DFT results

* amorphous Zr2Al2O7, reaction Al-O + H2 → Al-H + H-O of one molecule with one Al-O bond, at one 1.73 Å bond picked as typical, with the attacked Al bonded to 4 O, and the leaving O to 2 Al and 1 Zr at angles of 117° and 130° to the bond, at the transition state: r2SCAN+rVV10 (remark: a learned potential made the glass; other bonds change too; the attacked bond doesn't fully break) net Bader charge of the aluminum atom under attack 2.48 e, Bader charge q(O) of the leaving atom -1.50 e, Bader charge of the molecule-derived attacking H -0.59 e, AIM charge on the hydrogen atom being transferred 0.62 e
* amorphous Al2SiO5, reaction Al-O + HBr → Al-Br + H-O of one molecule with one Al-O bond, at one 1.75 Å bond picked as typical, with the attacked Al bonded to 4 O, and the leaving O to 3 Al at angles of 93° and 146° to the bond, in the product: r2SCAN+rVV10 (remark: a learned potential made the glass; other bonds change too; the molecule splits at another bond first) net Bader charge of the aluminum atom under attack 2.46 e, Bader charge q(O) of the leaving atom -1.52 e, partial charge (Bader) on the molecule's Br -0.77 e, AIM charge on the hydrogen atom being transferred 0.65 e
* AlN glass, reaction Al-N + H2S → Al-SH + H-N of one molecule with one Al-N bond, at one 1.84 Å bond picked for a low transition state, with the attacked Al bonded to 4 N, and the leaving N to 4 Al at angles of 87°, 119° and 125° to the bond, in the product: r2SCAN+rVV10 (remark: a learned potential made the glass; other bonds change too; the attacked bond doesn't fully break) net Bader charge of the aluminum atom under attack 2.40 e, Bader charge q(N) of the leaving atom -2.01 e, partial charge (Bader) on the molecule's S -0.90 e, AIM charge on the hydrogen atom being transferred 0.35 e